First-principles data

Compound	Symmetry	Theory	Average volume per atom [Å3/atom]
NbGa₃B₂	Pmm2, #25	r²SCAN	14.6
YZrNi₂Si₂	P2₁/m, #11	r²SCAN	16.1
Mn₃Zn	Cmcm, #63	r²SCAN	14.5
Rh₆BeAl₅	P4/mmm, #123	r²SCAN	12.8
LaCr3As3	P1	r²SCAN+rVV10	18.6
Ti₅B₈N	R3̄m, #166	r²SCAN	8.7
Mn₂Pd₂ZnGa	P4/mmm, #123	r²SCAN	14.4
Sb3Te5	R-3m	r²SCAN+rVV10	32.0